Calculated properties

Formula & Theory & Remark & Schottky barrier height for electrons [eV] & Schottky barrier height for holes [eV] \\
\hline
PdIn deposited on InP(110) & r2SCAN with HSE06 band edges & this method failed a lab check: a barrier's change between two contacts on one III–V crystal; this method failed a lab check: a barrier's change between two nitrides or other such compounds on Si or Ge & 0.42 & 0.92 \\
Ac(110)/ScAlN2(110) [wurtzite (10-10)] contact & r2SCAN+rVV10 with HSE06 band edges & this method failed a lab check: a barrier's change between two metals on one substrate & 1.32 & 2.89 \\
CaAg deposited on AlGaN2(000-1) & r2SCAN with HSE06 band edges & this method failed its lab check & 1.92 & 2.26 \\
MnPt(110)/hexagonal CdS(10-10) contact & r2SCAN+rVV10 with HSE06 band edges & this method failed a lab check: a barrier's change between two metals on one substrate & 0.48 & 1.71 \\
CoSi2 on InAs(110) & r2SCAN with HSE06 band edges & this method failed a lab check: a barrier's change between two contacts on one III–V crystal; this method failed a lab check: a barrier's change between two nitrides or other such compounds on Si or Ge & -0.41 & 0.66 \\
TaB deposited on Si(111) & r2SCAN with HSE06 band edges & this method failed its lab check & 0.58 & 0.54 \\
WB(001)/cubic GeTe(100) contact & r2SCAN+rVV10 with HSE06 band edges & this method failed a lab check: a barrier's change between two metals on one substrate & 0.41 & -0.13 \\
Mo3Ge on Ge(111) & r2SCAN with HSE06 band edges & - & 0.76 & -0.11 \\